Task: estimate the rev-vdW-DF2 result for the reaction Ru(tmm)(CO)3* + O* → Ru(tmm)(CO)2* + CO2* on Ru(0001) precovered with 5.0 O per nm² (1.59 nm² cell, tmm: trimethylenemethane) (remark: this method missed its lab check on clean surfaces' barriers; the clean surface's cell may differ in width; the clean surface's value is doubtful).
Answer: ΔΔE_TS (covered − clean, each vs. gas phase) 1.20 eV